Crystal & Symmetry & System & Method & Remark & Isotropic ¹⁷⁷Hf hyperfine coupling a [MHz] & Axial ¹⁷⁷Hf hyperfine coupling b (A∥ = a + 2b) [MHz] \\
\hline
HfO2 & Pca21 & Al on Hf's site next to F on O's site, charge -1, spin 1/2, on the O site with 3 Hf at a mean 2.10 Å, about C1 symmetry, nucleus: Hf with 6 O at 2.05 to 2.38 Å and 1 F at 2.47 Å, with the most spin & HSE06 hybrid DFT & hardly checked against measurements for such a metal; this charge is never the stable one; the electron may be partly the host's own; the orbital term is left out, and may be large; the isotropic part lacks core polarization & 15.4 & 6.52 \\
HfZrO4 & Pc & Al on Hf's site next to Al on Zr's site, polar orthorhombic phase, Hf and Zr in alternate (001) planes, charge -1, spin 1/2, about C1 symmetry, nucleus: Hf with 7 O at 2.00 to 2.42 Å, 2.42 Å from the atom with the most spin & DD-PBE0 on HSE06 geometries & this charge is never the stable one; the isotropic part lacks core polarization & -10.7 & -0.36 \\